DFT results

Task: estimate the HSE06 result for PdPt3CaB [No. 191].
Answer: DOS near EF (about ±0.4 eV) 0.321 states/eV per atom

Task: estimate the HSE06 result for Cu substituting for Ni (6-fold site) in Ni2AgAl3 [P3m1] (1 in 8).
Answer: DOS near EF (about ±0.4 eV) 0.339 states/eV per atom

Task: estimate the r2SCAN+SOC result for La3Co2Ge4 [C2/m].
Answer: DOS near EF (about ±0.4 eV) 0.596 states/eV per atom

Q: What does BEEF-vdW give for Pd substituting for Cu in Co3Cu [P-6m2] (12.5% Pd)?
A: The DOS near EF (about ±0.4 eV) is 0.927 states/eV per atom, the spin polarization near the Fermi level is -65.31 %, the net spin magnetization integrated over the cell is 39.27 μ_B and the maximum spin magnetic moment on a single atom is 1.690 μ_B.

Q: What does HSE06 give for a neutral Ga-site vacancy in Ga3Co2Ti3 [No. 157] (24-atom cell)?
A: The DOS near EF (about ±0.4 eV) is 0.374 states/eV per atom.

Q: What does r2SCAN+SOC give for a neutral Ir-site vacancy (site 1 of 3) in PtIr5Hf2 [No. 55] (32-atom cell)?
A: The DOS near EF (about ±0.4 eV) is 0.646 states/eV per atom.

Q: What does PBEsol give for Ta substituting for Nb in NbIr2Rh [P4/mmm] (25% Ta) (remark: doubtful: the k-mesh, or the interpolation on it, may be too coarse)?
A: The DOS near EF (about ±0.4 eV) is 0.450 states/eV per atom.

Q: What does HISS give for a Fe-on-Cu substitution in InCu4Pd [No. 216] (1 in 16)?
A: The DOS near EF (about ±0.4 eV) is 0.257 states/eV per atom, the spin polarization near the Fermi level is -2.75 %, the net spin magnetization integrated over the cell is 3.573 μ_B and the maximum spin magnetic moment on a single atom is 3.563 μ_B.

Q: What does HSE12 give for a neutral Zn-site vacancy in Zn4MoZr [No. 216] (24-atom cell)?
A: The DOS near EF (about ±0.4 eV) is 0.370 states/eV per atom.

Task: estimate the HSE06 result for a neutral Ca-site vacancy in Al7Au3Ca [No. 167] (44-atom cell).
Answer: DOS near EF (about ±0.4 eV) 0.305 states/eV per atom

Q: What does r2SCAN+rVV10 give for Al3CuNiPdY3 [No. 143]?
A: The DOS near EF (about ±0.4 eV) is 0.645 states/eV per atom.

Q: What does PBEsol give for GaInMg2 [No. 123]?
A: The DOS near EF (about ±0.4 eV) is 0.379 states/eV per atom.